Task: estimate the r2SCAN+rVV10 result for potassium thioantimonate [I-43m].
Answer: average electron effective mass 0.83 m_0

Q: What does r2SCAN+U give for Ca4Fe3CrO10 [P21/c]?
A: The average electron effective mass is 20.00 m_0.

Task: estimate the r2SCAN+U result for KCoSnO4 [P2/m].
Answer: average electron effective mass 1.70 m_0

Task: estimate the r2SCAN+rVV10 result for Cs2KAs [P6_3/mmc].
Answer: average electron effective mass 0.22 m_0

Q: What does r²SCAN give for Cd4Al6O12S [I-43m]?
A: The average electron effective mass is 0.40 m_0.

Task: estimate the r2SCAN+rVV10 result for ReH6Cl12 [P-1].
Answer: average electron effective mass 9.50 m_0

Q: What does r2SCAN+U give for CaMn3(CO3)4 [R32]?
A: The average electron effective mass is 1.60 m_0.

Task: estimate the r2SCAN+rVV10 result for Ga2Te2Se [Cc].
Answer: average electron effective mass 0.19 m_0